Formula & Space group & Functional & Remark & Top optical phonon [cm-1] \\
\hline
Ag2CuAsS4 & I-4 & MACE-MPA-0 (machine-learned potential) & without LO-TO splitting & 309 \\